[PBE+D3(BJ)] hexagonal MoWSe4 (P-6m2, #187): formation energy from the elements = -0.62 eV/atom
[GGA-PBE] tetragonal MnFe3Tb2Ge4 (P-4m2, #115): formation energy from the elements = -0.47 eV/atom
[r²SCAN] tetragonal Si4C3Ge (P-4m2, #115): formation energy from the elements = 0.04 eV/atom
[PBE+rVV10L] trigonal ReWSe2Te2 (P3m1, #156): formation energy from the elements = -0.09 eV/atom